Calculated properties

| Formula | Symmetry | Theory | Calculated direct gap E_g^dir [eV] |
|---|---|---|---|
| LaYMo2O8 | I-4 | HSE | 1.80 |